Calculated properties

Y-doped tetragonal (P42/nmc) ZrO2 with Y on 6.25% of cation sites and compensating vacancies on 1.56% of O sites (-2% biaxial strain relative to the polar phase's (111) plane, lowest-energy orientation for this phase, one Zr30Y2O63 SQS cell) was studied in r2SCAN+rVV10, where its mean Born charge of yttrium equals 4.00 e, its mean Born charge of zirconium equals 5.41 e and its mean Born charge of oxygen equals -2.70 e.
Within r2SCAN+rVV10, polar orthorhombic (Pca21) ZrO2 with Y on 18.8% of the cation sites and compensating vacancies on 4.69% of the O sites (stress-free, one quasi-random Zr26Y6O61 cell) (remark: the polar phase is strongly distorted; a more distorted form of the stress-free polar phase is lower) is found to have a mean Born charge of yttrium of 3.93 e, a mean Born charge of zirconium of 5.28 e and a mean Born charge of oxygen of -2.64 e.
monoclinic (P21/c) Hf0.5Zr0.5O2 where Y and Ce occupy 6.25% and 3.12% of the cation sites and compensating vacancies occupy 1.56% of the O sites (fully relaxed Zr15Hf14Y2CeO63 supercell, one special quasi-random structure) was studied in r2SCAN+rVV10, where its mean Born charge of yttrium equals 3.90 e, its mean Born charge of hafnium equals 5.15 e, its mean Born charge of zirconium equals 5.24 e, its mean Born charge of cerium equals 5.33 e and its mean Born charge of oxygen equals -2.60 e.
tetragonal (P42/nmc) HfO2 co-doped with Y on 6.25% and Gd on 6.25% of the cation sites, with compensating vacancies on 3.12% of the O sites (fully relaxed Hf28Y2Gd2O62 supercell, one special quasi-random structure) was studied in r2SCAN+rVV10 (remark: the tetragonal cell is distorted, and is tetragonal only on average), where its mean Born charge of yttrium equals 3.95 e, its mean Born charge of hafnium equals 5.20 e, its mean Born charge of gadolinium equals 4.01 e and its mean Born charge of oxygen equals -2.60 e.
tetragonal (P42/nmc) Hf0.5Zr0.5O2 with Y on 12.5% of the cation sites and compensating vacancies on 3.12% of the O sites (clamped to the polar phase's (001) plane at -2% biaxial strain, in its own lowest orientation, one quasi-random Hf14Zr14Y4O62 cell) was studied in r2SCAN+rVV10, where its mean Born charge of yttrium equals 3.97 e, its mean Born charge of hafnium equals 5.24 e, its mean Born charge of zirconium equals 5.35 e and its mean Born charge of oxygen equals -2.65 e.
Within r2SCAN+rVV10, Y-doped polar orthorhombic Hf0.5Zr0.5O2 (Pca2₁) with Y on 6.25% of cation sites and charge-compensating vacancies on 1.56% of O sites ((001) film, -1% biaxial strain, one Hf15Zr15Y2O63 SQS) is found to have a mean Born charge of yttrium of 3.98 e, a mean Born charge of hafnium of 5.21 e, a mean Born charge of zirconium of 5.30 e and a mean Born charge of oxygen of -2.63 e.